Q: What does r2SCAN+rVV10 give for the face-centered cubic Al(100)/tetragonal Ba2ZrO4(001) interface (remark: this method failed a lab check: work of separation)?
A: The work of separation is 1.02 J/m².

Task: estimate the r2SCAN+rVV10 result for P21/c La2Si2O7(011) on Pmc21 AlGaN2(100) [wurtzite (11-20)].
Answer: work of separation 1.51 J/m², shortest distance across 1.88 Å and interface dipole -3.26 eV

Q: What does r2SCAN+rVV10 give for P63/m Nb3S4(10-10) on I4/mmm OsAl2(001) (remark: this method failed a lab check: work of separation)?
A: The work of separation is 2.02 J/m².

Task: estimate the r2SCAN+rVV10 result for the cubic Sc2O3(110)/cubic SrTe(100) interface, fit 2.
Answer: work of separation 0.893 J/m², shortest distance across 2.58 Å and interface dipole -0.984 eV

Task: estimate the r2SCAN+rVV10 result for the face-centered cubic Pt(110)/cubic PoO2(110) interface (remark: this method failed a lab check: work of separation).
Answer: work of separation 1.65 J/m²

Task: estimate the r2SCAN+rVV10 result for the cubic LaN(100)/tetragonal CuGaS2(101) interface.
Answer: work of separation 1.03 J/m², shortest distance across 1.90 Å and interface dipole -1.70 eV

Q: What does r2SCAN+rVV10 give for the β-BeO2H2(001)/tetragonal AgInSe2(101) interface?
A: The work of separation is 0.385 J/m², the shortest distance across is 2.16 Å and the interface dipole is -0.428 eV.

Q: What does r2SCAN+rVV10 give for P63/mmc SrCuAs(10-10) on Pm-3m BaSnO3(100)?
A: The work of separation is 1.40 J/m², the shortest distance across is 2.14 Å and the interface dipole is 0.0138 eV.

Q: What does r2SCAN+rVV10 give for P-3m1 PtTe2(0001) on Pm-3m ThTe(110), fit 2?
A: The work of separation is 1.21 J/m², the shortest distance across is 3.15 Å and the contact potential is 1.87 eV.

Task: estimate the r2SCAN+rVV10 result for the cubic Ir(111)/monoclinic MoO2(010) interface.
Answer: work of separation 2.46 J/m², shortest distance across 2.00 Å and contact potential -0.573 eV

Task: estimate the r2SCAN+rVV10 result for the cubic Ca(100)/tetragonal LaCuOS(102) interface (remark: this method failed a lab check: work of separation).
Answer: work of separation 1.23 J/m²

Task: estimate the r2SCAN+rVV10 result for the K2NiF4-type Ba2ZrS4(110)/tetragonal CuGaSe2(101) interface.
Answer: work of separation 0.664 J/m², shortest distance across 2.19 Å and interface dipole 0.0572 eV

Q: What does r2SCAN+rVV10 give for the cubic BP(100)/B1 LiF(100) interface?
A: The work of separation is 0.162 J/m², the shortest distance across is 2.86 Å and the interface dipole is 0.532 eV.

Q: What does r2SCAN+rVV10 give for the orthorhombic PbBi2S4(001)/cubic InP(110) interface?
A: The work of separation is 0.803 J/m², the shortest distance across is 2.10 Å and the interface dipole is 0.396 eV.

Q: What does r2SCAN+rVV10 give for the 2H delafossite AgAlO2(10-10)/cubic ZnSe(110) interface?
A: The work of separation is 0.566 J/m², the shortest distance across is 2.06 Å and the interface dipole is -0.564 eV.

Task: estimate the r2SCAN+rVV10 result for the cubic BaMoO3(110)/monoclinic HfO2(10-1) interface, fit 2 (remark: this method failed a lab check: work of separation).
Answer: work of separation 1.86 J/m²

Q: What does r2SCAN+rVV10 give for the cubic V3Si(100)/FeB-type TiB(001) interface?
A: The work of separation is 4.84 J/m², the shortest distance across is 2.04 Å and the contact potential is -0.365 eV.

Task: estimate the r2SCAN+rVV10 result for the cubic Ir(100)/hexagonal VP(10-10) interface.
Answer: work of separation 4.77 J/m², shortest distance across 2.28 Å and contact potential 0.809 eV

Q: What does r2SCAN+rVV10 give for the monoclinic Nb2O5(100)/γ-Mg2GeO4(111) interface?
A: The work of separation is 2.87 J/m², the shortest distance across is 1.98 Å and the interface dipole is -0.468 eV.

Q: What does r2SCAN+rVV10 give for the tetragonal WSi2(001)/cubic LaZn(110) interface, fit 2?
A: The work of separation is 3.21 J/m², the shortest distance across is 2.49 Å and the contact potential is 1.47 eV.

Q: What does r2SCAN+rVV10 give for the face-centered cubic Pb(100)/orthorhombic ScGe(010) interface?
A: The work of separation is 1.26 J/m², the shortest distance across is 2.97 Å and the contact potential is 0.972 eV.

Task: estimate the r2SCAN+rVV10 result for the monoclinic Pt5Se4(001)/A15 Nb3Au(110) interface.
Answer: work of separation 3.39 J/m², shortest distance across 2.52 Å and contact potential 1.02 eV

Task: estimate the r2SCAN+rVV10 result for the face-centered cubic Pd(111)/M-fergusonite PrNbO4(010) interface (remark: this method failed a lab check: work of separation).
Answer: work of separation 0.996 J/m²

Task: estimate the r2SCAN+rVV10 result for the rhombohedral TlErS2(0001)/tetragonal CuInS2(101) interface.
Answer: work of separation 0.387 J/m², shortest distance across 2.72 Å and interface dipole -0.478 eV

Task: estimate the r2SCAN+rVV10 result for the cubic TiC(100)/cubic SrTiO3(100) interface (remark: this method failed a lab check: work of separation).
Answer: work of separation 1.20 J/m²

Task: estimate the r2SCAN+rVV10 result for the cubic GaSb(110)/B1 LiF(100) interface, fit 2.
Answer: work of separation 0.165 J/m², shortest distance across 3.25 Å and interface dipole 0.132 eV

Q: What does r2SCAN+rVV10 give for I4/mcm Ta2Si(211) on Pm-3m YPd3(111), fit 3?
A: The work of separation is 3.57 J/m², the shortest distance across is 2.30 Å and the contact potential is 0.279 eV.

Task: estimate the r2SCAN+rVV10 result for the cubic BaF2(110)/cubic LuNiSb(110) interface.
Answer: work of separation 1.17 J/m², shortest distance across 2.08 Å and interface dipole -1.46 eV

Q: What does r2SCAN+rVV10 give for the orthorhombic Ag2GeO3(011)/tetragonal SnO2(100) interface?
A: The work of separation is 1.32 J/m², the shortest distance across is 1.94 Å and the interface dipole is -1.30 eV.

Task: estimate the r2SCAN+rVV10 result for P6/mmm NbB2(10-11) on Fm-3m TiN(100).
Answer: work of separation 1.85 J/m², shortest distance across 2.33 Å and contact potential 1.58 eV

Task: estimate the r2SCAN+rVV10 result for Pbcm CaNb2O4(100) on Fm-3m SrS(100).
Answer: work of separation 0.331 J/m², shortest distance across 2.83 Å and interface dipole 1.48 eV

Task: estimate the r2SCAN+rVV10 result for bilayer WFeCl5.
Answer: work of separation 0.216 J/m², shear stiffness 11.1 GPa/nm and gap between the layers' outermost nuclei 2.63 Å